Calculated properties

When H interstitial in amorphous InGaZnO<sub>4</sub> (cooling rate 270 K/ps) (S5 (168-atom structural model)) is calculated with r2SCAN + transition-state theory (remark: a learned potential made the glass; the activation energy is too high, to judge by measurements), the activation energy of the defect diffusion coefficient, charge +1, 100–400 °C is 0.98 eV and the base-10 logarithm of the diffusivity prefactor D<sub>0</sub> in cm²/s in the +1 charge state, 100–400 °C is -1.9.